Computed values

[r²SCAN+rVV10] rocksalt-structured GaN with 25% of its cation sites taken by Zn and 8.33% by Mo, stress-free, one quasi-random Ga32Zn12Mo4N48 cell: effective number of nearest neighbors of N = 5.4, average bond length lav of N = 2.102 Å